DFT results

We ran r2SCAN+rVV10 on a 5-atom Ni cluster on bare rutile TiO2(110) (lowest form found, unreacted with the surface) (remark: this method missed its lab check; depends on the slab's thickness) and found that its binding energy per atom against isolated adatoms (positive if bound) is 0.70 eV, its energy to detach one atom as an isolated adatom is 1.28 eV, its energy per atom relative to the bulk metal is 1.50 eV, its binding energy per atom against free atoms (positive if bound) is 3.35 eV and its energy to split into adsorbed clusters of 3 and 2 atoms is 1.40 eV.
We ran r2SCAN+rVV10 on Ni_n (n = 3) on O-precovered W(110) (½ ML O in threefold hollows, 2×1 periodicity) (best structure from the search, no reaction with the substrate) (remark: this method missed its lab check; a much lower form may have been missed; the heaped form may be barely stable, or a saddle) and found that its binding energy per atom against isolated adatoms (positive if bound) is 0.21 eV, its energy to detach one atom as an isolated adatom is 0.38 eV, its energy per atom relative to the bulk metal is 0.75 eV and its binding energy per atom against free atoms (positive if bound) is 4.10 eV.
We ran r2SCAN+rVV10 on Pd_5 on O-terminated TiN(111), O filling every site of the next N layer (best structure from the search, no reaction with the substrate) (remark: this method missed its lab check; an idealized termination) and found that its binding energy per atom against isolated adatoms (positive if bound) is 0.80 eV, its energy to detach one atom as an isolated adatom is 1.07 eV, its binding energy per atom against free atoms (positive if bound) is 2.62 eV and its energy to split into adsorbed clusters of 3 and 2 atoms is 2.68 eV.
We ran PBEsol on Re_5 cluster on the clean Ta-terminated θ-TaN(0001) surface (best structure from the search, no reaction with the substrate) (remark: the same calculation in r2SCAN+rVV10 missed its lab check; a larger cell may hold a lower, longer shape) and found that its binding energy per atom against isolated adatoms (positive if bound) is 0.25 eV, its energy to detach one atom as an isolated adatom is 0.26 eV, its energy per atom relative to the bulk metal is 0.92 eV, its binding energy per atom against free atoms (positive if bound) is 7.87 eV and its energy to split into adsorbed clusters of 3 and 2 atoms is 1.05 eV.
We ran rev-vdW-DF2 on Co_4 cluster on low-cristobalite SiO2(101) with 4.9 single silanol groups per square nanometre (best structure from the search, no reaction with the substrate) (remark: the same calculation in r2SCAN+rVV10 missed its lab check; rests on an intact structure that is metastable against reacting with the surface) and found that its binding energy per atom against isolated adatoms (positive if bound) is 1.90 eV, its energy per atom relative to the bulk metal is 2.63 eV, its binding energy per atom against free atoms (positive if bound) is 2.54 eV and its energy to split into adsorbed clusters of 2 and 2 atoms is 2.57 eV.
When Ti_3 cluster on monolayer MoSe2 (best structure from the search, no reaction with the substrate) is calculated with rev-vdW-DF2 (remark: the same calculation in r2SCAN+rVV10 missed its lab check; rests on an intact structure that is metastable against reacting with the surface), the binding energy per atom against isolated adatoms (positive if bound) is 1.37 eV, the energy to detach one atom as an isolated adatom is 2.89 eV, the energy per atom relative to the bulk metal is 1.83 eV and the binding energy per atom against free atoms (positive if bound) is 3.55 eV.
When a 5-atom Nb cluster on monolayer 1T-HfS2 (lowest form found, unreacted with the surface) is calculated with PBEsol (remark: the same calculation in r2SCAN+rVV10 missed its lab check), the binding energy per atom against isolated adatoms (positive if bound) is 0.26 eV and the energy per atom relative to the bulk metal is 1.66 eV.
When Mo_3/GaN(10-10) (clean surface) (best structure from the search, no reaction with the substrate) is calculated with rev-vdW-DF2 (remark: the same calculation in r2SCAN+rVV10 missed its lab check; the intact adatom is only metastable; rests on an intact structure that is metastable against reacting with the surface), the binding energy per atom against isolated adatoms (positive if bound) is 1.13 eV and the energy to detach one atom as an isolated adatom is 1.14 eV.
When Fe_2 on clean Ge(100)-p(2×2) with buckled dimers (lowest-energy motif found, surface reactions not excluded) is calculated with HSE06+D3(BJ)//r2SCAN+rVV10 (remark: the same calculation in r2SCAN+rVV10 missed its lab check; may include a change of the surface itself; an atom lies within the surface; includes the cost of raising sunken adatoms to the surface; it reacts with the surface, and a lower structure may well be missing), the binding energy per atom against isolated adatoms (positive if bound) is -0.45 eV.
When 5-atom rhenium cluster on the (111) surface of copper (best structure from the search, no reaction with the substrate) is calculated with PBEsol (remark: the same calculation in r2SCAN+rVV10 missed its lab check), the binding energy per atom against isolated adatoms (positive if bound) is 2.93 eV, the energy to detach one atom as an isolated adatom is 3.25 eV, the energy per atom relative to the bulk metal is 2.53 eV, the binding energy per atom against free atoms (positive if bound) is 6.26 eV and the energy to split into adsorbed clusters of 3 and 2 atoms is 4.12 eV.
We ran r2SCAN+rVV10 on Mg 6-mer on Si(111) with a complete CH3 termination of one CH3 on every top Si atom (best structure from the search, no reaction with the substrate) (remark: this method missed its lab check; a larger cell may hold a lower, longer shape; the heaped form may be barely stable, or a saddle) and found that its binding energy per atom against isolated adatoms (positive if bound) is 0.44 eV, its energy to detach one atom as an isolated adatom is 0.54 eV, its energy per atom relative to the bulk metal is 1.27 eV, its binding energy per atom against free atoms (positive if bound) is 0.55 eV, its energy to split into adsorbed clusters of 4 and 2 atoms is 0.84 eV and its energy to split into adsorbed clusters of 3 and 3 atoms is 1.29 eV.
We ran r2SCAN+rVV10 on Mg4 adsorbed on single-layer 1T-PtSe2 (best structure from the search, no reaction with the substrate) (remark: this method missed its lab check; rests on an intact structure that is metastable against reacting with the surface; the flat form isn't level) and found that its binding energy per atom against isolated adatoms (positive if bound) is 0.22 eV, its energy to detach one atom as an isolated adatom is 0.58 eV, its energy per atom relative to the bulk metal is 0.61 eV, its binding energy per atom against free atoms (positive if bound) is 1.21 eV and its energy to split into adsorbed clusters of 2 and 2 atoms is 0.89 eV.
We ran HSE06+D3(BJ)//r2SCAN+rVV10 on the Nb cluster of 6 atoms on the hydroxylated α-Al2O3(0001) surface, with 15.3 bridging OH per nm² (best structure from the search, no reaction with the substrate) (remark: the same calculation in r2SCAN+rVV10 missed its lab check; may include a change of the surface itself; rests on an intact structure that is metastable against reacting with the surface) and found that its binding energy per atom against isolated adatoms (positive if bound) is 2.59 eV, its binding energy per atom against free atoms (positive if bound) is 4.15 eV and its energy to split into adsorbed clusters of 4 and 2 atoms is 4.82 eV.
When Mg3 adsorbed on single-layer 1T-SnS2 (lowest-energy motif found, surface reactions not excluded) is calculated with rev-vdW-DF2 (remark: the same calculation in r2SCAN+rVV10 missed its lab check; it reacts with the surface, and a lower structure may well be missing), the binding energy per atom against isolated adatoms (positive if bound) is 0.57 eV, the energy per atom relative to the bulk metal is -1.42 eV and the binding energy per atom against free atoms (positive if bound) is 2.79 eV.
When Nb_2 cluster on monolayer WS2 (best structure from the search, no reaction with the substrate) is calculated with HSE06+D3(BJ)//r2SCAN+rVV10 (remark: the same calculation in r2SCAN+rVV10 missed its lab check; the intact adatom is only metastable), the binding energy per atom against isolated adatoms (positive if bound) is 1.01 eV and the energy to detach one atom as an isolated adatom is 2.01 eV.
We ran rev-vdW-DF2 on Pt_4 cluster on monolayer MoTe2 (best structure from the search, no reaction with the substrate) (remark: the same calculation in r2SCAN+rVV10 missed its lab check) and found that its binding energy per atom against isolated adatoms (positive if bound) is 0.55 eV, its energy to detach one atom as an isolated adatom is 1.34 eV, its energy per atom relative to the bulk metal is 1.84 eV and its energy to split into adsorbed clusters of 2 and 2 atoms is 2.26 eV.
When Ag_4 adsorbed on pristine CoSi2(111) with an outermost Si-Co-Si trilayer (best structure from the search, no reaction with the substrate) is calculated with r2SCAN+rVV10 (remark: this method missed its lab check), the binding energy per atom against isolated adatoms (positive if bound) is -0.32 eV, the energy to detach one atom as an isolated adatom is -0.26 eV, the energy per atom relative to the bulk metal is 0.05 eV, the binding energy per atom against free atoms (positive if bound) is 3.12 eV and the energy to split into adsorbed clusters of 2 and 2 atoms is -0.08 eV.
When a supported 5-atom Mn cluster on adsorbate-free C54-TiSi2(001) (best structure from the search, no reaction with the substrate) is calculated with r2SCAN+rVV10 (remark: this method missed its lab check; rests on an intact structure that is metastable against reacting with the surface; the thin slab distorts; the surface is metastable, as it has a lower form), the binding energy per atom against isolated adatoms (positive if bound) is 0.52 eV, the energy to detach one atom as an isolated adatom is 0.66 eV, the binding energy per atom against free atoms (positive if bound) is 3.01 eV and the energy to split into adsorbed clusters of 3 and 2 atoms is 0.39 eV.
We ran PBEsol on 6-atom magnesium cluster on the (111) surface of aluminum (best structure from the search, no reaction with the substrate) (remark: the same calculation in r2SCAN+rVV10 missed its lab check) and found that its binding energy per atom against isolated adatoms (positive if bound) is 0.33 eV, its energy to detach one atom as an isolated adatom is 0.42 eV, its energy per atom relative to the bulk metal is 0.19 eV, its binding energy per atom against free atoms (positive if bound) is 1.53 eV, its energy to split into adsorbed clusters of 4 and 2 atoms is 0.57 eV and its energy to split into adsorbed clusters of 3 and 3 atoms is 0.60 eV.
We ran rev-vdW-DF2 on an adsorbed 6-atom Pd cluster on hydroxylated monoclinic-phase HfO2(-111) carrying 2.3 terminal and 2.3 bridging OH per nm² (best structure from the search, no reaction with the substrate) (remark: the same calculation in r2SCAN+rVV10 missed its lab check) and found that its binding energy per atom against isolated adatoms (positive if bound) is 0.28 eV, its energy to detach one atom as an isolated adatom is 0.88 eV, its energy per atom relative to the bulk metal is 1.37 eV, its binding energy per atom against free atoms (positive if bound) is 2.65 eV, its energy to split into adsorbed clusters of 4 and 2 atoms is 1.61 eV and its energy to split into adsorbed clusters of 3 and 3 atoms is 2.68 eV.
We ran r2SCAN+rVV10 on Mg_2/NiAl(110) (clean surface) (best structure from the search, no reaction with the substrate) (remark: this method missed its lab check) and found that its binding energy per atom against isolated adatoms (positive if bound) is -0.03 eV, its energy to detach one atom as an isolated adatom is -0.06 eV, its energy per atom relative to the bulk metal is -0.20 eV and its binding energy per atom against free atoms (positive if bound) is 2.02 eV.
We ran PBEsol on 5-atom tin cluster on the (111) surface of silver (best structure from the search, no reaction with the substrate) (remark: the same calculation in r2SCAN+rVV10 missed its lab check) and found that its binding energy per atom against isolated adatoms (positive if bound) is 0.61 eV, its energy to detach one atom as an isolated adatom is 0.72 eV and its energy to split into adsorbed clusters of 3 and 2 atoms is 0.84 eV.
We ran RPBE on a 3-atom Ni cluster on bare TaC(100) (lowest form found, unreacted with the surface) (remark: the same calculation in r2SCAN+rVV10 missed its lab check) and found that its binding energy per atom against isolated adatoms (positive if bound) is 0.56 eV, its energy to detach one atom as an isolated adatom is 0.77 eV, its energy per atom relative to the bulk metal is 0.58 eV and its binding energy per atom against free atoms (positive if bound) is 3.55 eV.
We ran PBEsol on Pt_3/RuO2(110) (clean surface) (best structure from the search, no reaction with the substrate) (remark: the same calculation in r2SCAN+rVV10 missed its lab check; the slab's magnetism may be an artefact) and found that its binding energy per atom against isolated adatoms (positive if bound) is 1.01 eV and its energy per atom relative to the bulk metal is 1.73 eV.
We ran r2SCAN+rVV10 on a 3-atom Fe cluster on β-Si3N4(10-10) with 4.5 NH2 and 4.5 NH per nm² (best structure from the search, no reaction with the substrate) (remark: this method missed its lab check; may include a change of the surface itself; rests on an intact structure that is metastable against reacting with the surface) and found that its binding energy per atom against isolated adatoms (positive if bound) is 0.98 eV, its energy per atom relative to the bulk metal is 2.64 eV and its binding energy per atom against free atoms (positive if bound) is 2.25 eV.